Formula, Symmetry, Functional, Shortest distance from Au to its first shell of neighbours [Å], Longest distance from Au to its first shell of neighbours [Å]
AuY4AsSe2, "P2/m, No. 10", DFT-r2SCAN, 2.896, 2.896